Computed values

fluorinated α-phase Al₂O₃(0001) with 10.2 F per square nanometre, ligand transfer F* + SiCl3(CH3) → Cl* + SiFCl2(CH3), which hands Cl to a top Al atom (originally bonded to 2 O and 2 F), in-plane supercell area: 1.37 nm2 | transition-state theory on RPBE//r2SCAN+rVV10 (remark: r2SCAN+rVV10 missed its lab check on barriers; the barrier may be largely the molecule's release from another site; the starting site has a lower form) | log10 of the rate of crossing the barrier in s⁻¹ (from the gas at 1 Torr, per free site, 150 °C) -12.3 | log10 of the rate of crossing the barrier in s⁻¹ (from the gas at 1 Torr, per free site, 250 °C) -9.8 | log10 of the rate of crossing the barrier in s⁻¹ (from the gas at 1 Torr, per free site, 350 °C) -8.1
Ti₅Si₃ deposition via 5 Ti(C₆H₆)₂(g) + 9 SiH₂I₂(g) → Ti₅Si₃(s) + 10 C₆H₆(g) + 6 SiHI₃(g) + 6 H₂(g) | RPBE//rev-vdW-DF2 (remark: this method missed its lab check, putting depositions too far uphill) | electronic reaction energy -8.08 eV | reaction free energy with each gas at 1 bar (200 °C) -12.49 eV | reaction free energy with each gas at 1 bar (300 °C) -13.39 eV | reaction free energy with each gas at 1 bar (400 °C) -14.30 eV
Hf at the Σ5 (001) twist grain boundary in fcc Rh, 0.72 nm² per solute atom | DFT-PBEsol (remark: the same calculation in r2SCAN missed its lab check) | segregation energy from a substitutional site in bulk Rh (negative if bound) (most stable site) -0.53 eV
an O vacancy near the interface of SiO2 on the polar faces of Al0.25Ga0.75N, 4.7 Å into the amorphous SiO2 from interface 2, the N face, (000-1), of Al0.25Ga0.75N against SiO2, at a site bonded to 2 Si, Fermi level at the VBM of Al0.25Ga0.75N, against O2 molecules | DFT-HSE06 (remark: one site in one model; its rebonding leaves an atom further out short of a bond; not checked against measurements) | formation energy (charge +2) 2.28 eV | formation energy (charge +1) 4.57 eV
amorphous indium gallium oxide with an atomic In:Ga ratio of 1:1, In atom (with a share of the trapped electrons; neighbours O at 2.07, 2.14, 2.15 and 2.61 Å; nearest metal Ga at 2.65 Å; 1.69 Å from the defect) at an O vacancy with one H 3.2 Å away (charge -1; as H on metal; the missing O was bonded to 1 In and 2 Ga; the metals nearest to the vacant site are In at 1.7 Å, Ga at 1.7 Å, Ga at 2.2 Å, Ga at 2.6 Å and Ga at 3.5 Å) | HSE06 on r2SCAN geometries (remark: such values missed their lab check, which had only other elements; a learned potential made the glass; metals trap two of the electrons, and in HSE06 such forms are almost never as stable as charge +1; includes a lasting rearrangement of the glass) | quadrupole coupling C_Q of ¹¹⁵In -247 MHz | field-gradient asymmetry η 0.35
gallium arsenide (space group F-43m, no. 216), ordered alloy with Al substituting for 1 of 8 Ga atoms, neutral Ga₇AlAs₈ supercell, space group F-43m, (111)[11-2] shear, all other stress components relaxed | DFT-r2SCAN | distance between the Ga-As neighbours that the load stretches most (at 38.5% shear strain) 2.559 Å | distance between the Ga-As neighbours that the load stretches most (at 42% shear strain) 2.576 Å | distance between the Ga-As neighbours that the load stretches most (at 45.5% shear strain) 2.593 Å
amorphous gallium zinc oxide with an atomic Ga:Zn ratio of 2:1, Ga atom (bonded to 4 O; 3.60 Å from the defect) at an O vacancy holding one H (charge -1; as H on metal; the missing O was bonded to 3 Ga; nearest metals Ga at 1.5 Å, Ga at 1.7 Å, Ga at 2.1 Å, Zn at 3.6 Å and Ga at 3.6 Å) | DFT-r2SCAN (remark: not checked against measurements; a learned potential made the glass; metals trap two of the electrons; without the cell's charged background, about 0.2 eV higher per unit of positive charge; with the core hole its sign may differ) | initial-state Ga 1s binding-energy shift (relative to its element's mean in the defect-free film) -0.14 eV | initial-state Ga 1s binding-energy shift (relative to the same atom without the defect) -0.09 eV
beta-silicon nitride (space group P6₃/m, no. 176), palladium dopant on a silicon site, charge -1, spin 3/2, about Cs symmetry, nucleus: Si with 4 N at 1.68 to 1.75 Å, 2.96 Å from the atom with the most spin | DD-PBE0 on HSE06 geometries (remark: the ground state is unsure) | net spin on the atom (in its Voronoi cell) 0.011 electrons